Computed values

Within r²SCAN, a Ga atom (bonded to 4 O; 3.82 Å from the defect) at an O vacancy (charge +2; the missing O was bonded to 3 In and 1 Ga; nearest metals In at 2.2 Å, Ga at 2.4 Å, In at 2.4 Å, In at 2.6 Å and Ga at 3.4 Å) in a-InGaZnO4 (remark: not checked against measurements; a learned potential made the glass; without the cell's charged background, about 0.2 eV higher per unit of positive charge; with the core hole its sign may differ) is found to have a Ga 1s BE shift (initial state only) vs. mean Ga BE of the defect-free film of -0.08 eV and a Ga 1s binding energy shift in the initial-state approximation, relative to the same atom without the defect of 0.01 eV.